Computed values

We ran GW (G0W0 from r²SCAN) on Sr2LuNbO6 (space group P21/c) and found that its calculated bandgap energy is 5.3 eV. We ran DFT (PBE) on hexagonal Sr$_{3}$AsTe$_{2}$ (space group No. 193) and found that its calculated bandgap energy is 0.0 eV.